| Formula | Symmetry | System | Theory | Remark | Marcus capture barrier (hole capture at charge +5) [eV] |
|---|---|---|---|---|---|
| monoclinic HfO2 | P21/c | N on O's site, on the O site with 3 Hf neighbours at a mean 2.08 Å, net spin 1 μB at charge +6 and 0 μB at charge +5, in a metastable form at charge +5 | HSE06 | it has rearranged away from the named sites; an unsure charge correction; the host also self-traps holes; from an extrapolated curve; such barriers missed their lab check, and real ones can be far lower | 0.27 |